NaCaSbO4 (space group Pbcn, No. 60) by DD-r2SCANH with spin-orbit coupling -> calculated bandgap energy 6.17 eV
NiIn3 (space group P-3m1, No. 164) by DFT-r2SCAN -> net magnetization 0.00 μB per atom
BaB4N5H (space group P21/c) by DFT-r2SCAN -> net magnetization 0.00 μB per atom
NiRhBi4(110) (space group P2/m, No. 10), sites: 1 by RPA, on RPBE's structures -> E_ads^RPA(OOH) 3.74 eV